DFT results

Task: estimate the DFT-PBE result for HfZrO4 (P-4m2).
Answer: lattice constant a 3.605 Å, lattice constant c 5.255 Å, density 8.112 g/cm³ and mean distance to the nearest neighbour 2.072 Å

Q: What does DFT (LDA) give for BiGaO3 (R3c)?
A: The lattice constant a is 5.475 Å, the lattice constant c is 13.49 Å, the density is 9.296 g/cm³ and the mean distance to the nearest neighbour is 2.002 Å.

Task: estimate the PBE+U result for tetragonal EuIr₄Al₈ (I4/mmm).
Answer: lattice constant a 8.743 Å and lattice constant c 5.529 Å

Q: What does DFT-PBEsol give for orthorhombic Ga₅AlP₃As₃ (Pmm2) (-1% [001] uniaxial strain)?
A: The lattice constant a is 3.940 Å, the lattice constant b is 3.941 Å, the lattice constant c is 16.47 Å, the density is 4.503 g/cm³, the mean distance to the nearest neighbour is 2.396 Å and the shortest distance from Ga to its first shell of neighbours is 2.369 Å.

Task: estimate the DFT (LDA) result for monoclinic Na₂H₂OSe (Pm) (at 8 gigapascals).
Answer: lattice constant a 3.409 Å, lattice constant b 3.649 Å, lattice constant c 5.751 Å, density 3.368 g/cm³, mean distance to the nearest neighbour 1.566 Å and shortest distance from H to its first shell of neighbours 0.978 Å

Q: What does DFT-PBE give for trigonal SrMg₂P₂ (P-3m1)?
A: The lattice constant a is 4.312 Å, the lattice constant c is 7.268 Å, the density is 2.811 g/cm³ and the mean distance to the nearest neighbour is 2.715 Å.

Q: What does DFT-PBEsol give for orthorhombic Ti₂N₂O (Cmc2₁)?
A: The lattice constant a is 10.03 Å, the lattice constant b is 5.981 Å, the lattice constant c is 5.427 Å, the density is 2.853 g/cm³, the mean distance to the nearest neighbour is 1.843 Å and the shortest distance from O to its first shell of neighbours is 1.811 Å.

Task: estimate the DFT-PBE result for Sr2NiGe2Si (Fddd).
Answer: lattice constant a 8.321 Å, lattice constant b 14.42 Å and lattice constant c 18.76 Å

Q: What does DFT-r2SCAN give for trigonal GaAl₂As₃ (P3m1) ((11-20) plane strained biaxially by +2%)?
A: The lattice constant a is 4.063 Å, the lattice constant c is 20.04 Å, the density is 4.102 g/cm³, the mean distance to the nearest neighbour is 2.469 Å, the shortest distance from Ga to its first shell of neighbours is 2.471 Å and the longest distance from Ga to its first shell of neighbours is 2.499 Å.

Task: estimate the DFT (LDA) result for hexagonal Ti₄ZnSnN₂ (P-6m2).
Answer: lattice constant a 3.018 Å, lattice constant c 13.22 Å, density 6.426 g/cm³, mean distance to the nearest neighbour 2.245 Å, shortest distance from N to its first shell of neighbours 2.048 Å and longest distance from N to its first shell of neighbours 2.075 Å

Q: What does DFT-PBE give for orthorhombic In₂GaAs₂Sb (Imm2) ((001) plane strained biaxially by -0.75%)?
A: The lattice constant a is 4.338 Å, the lattice constant b is 4.361 Å, the lattice constant c is 18.75 Å, the density is 5.347 g/cm³, the mean distance to the nearest neighbour is 2.636 Å and the shortest distance from As to its first shell of neighbours is 2.561 Å.

Q: What does DFT-r2SCAN give for trigonal WMoPt₃Al₇ (P312) ((11-20) plane strained biaxially by -1.5%)?
A: The lattice constant a is 4.907 Å, the lattice constant c is 8.363 Å, the density is 9.886 g/cm³, the mean distance to the nearest neighbour is 2.646 Å, the shortest distance from Al to its first shell of neighbours is 2.633 Å and the longest distance from Al to its first shell of neighbours is 2.948 Å.

Q: What does DFT-r2SCAN give for monoclinic TaNSe (P2₁/c) (+1.6% [010] uniaxial strain)?
A: The lattice constant a is 5.426 Å, the lattice constant b is 5.824 Å, the lattice constant c is 5.635 Å, the density is 10.32 g/cm³, the mean distance to the nearest neighbour is 2.241 Å and the shortest distance from Se to its first shell of neighbours is 2.629 Å.

Task: estimate the DFT-PBE result for ThCr2Si2-type PrCo₂Si₂ (I4/mmm) ((001) plane strained biaxially by +0.8%).
Answer: lattice constant a 3.980 Å, lattice constant c 9.701 Å, density 6.806 g/cm³, mean distance to the nearest neighbour 2.454 Å, shortest distance from Si to its first shell of neighbours 2.294 Å and longest distance from Si to its first shell of neighbours 2.294 Å

Task: estimate the PBE+D3(BJ) result for trigonal ordered Mo₀.₅W₀.₅Se₂ (P-3m1) (+1.2% [11-20] uniaxial strain).
Answer: lattice constant a 3.284 Å, lattice constant c 25.47 Å, density 8.261 g/cm³, mean distance to the nearest neighbour 2.529 Å, shortest distance from Se to its first shell of neighbours 2.525 Å and longest distance from Se to its first shell of neighbours 2.542 Å

Task: estimate the DFT-PBE result for InAl3N4 (Pm) (+3% biaxial strain in the (001) plane).
Answer: lattice constant a 5.390 Å, lattice constant b 3.317 Å, lattice constant c 5.525 Å, density 4.232 g/cm³, mean distance to the nearest neighbour 1.946 Å and shortest distance from Al to its first shell of neighbours 1.865 Å